* a-Ni63Ta37: r²SCAN (remark: a learned potential made the glass; the density missed its lab check) mean coordination by solid-angle shells 12.251, mean bond length by solid-angle shells 2.66 Å